First-principles data

According to SevenNet-l3i5+D3(BJ) (machine-learned potential), tetragonal InYO2S (P4mm) has a volume of 17.7 Å³ per atom.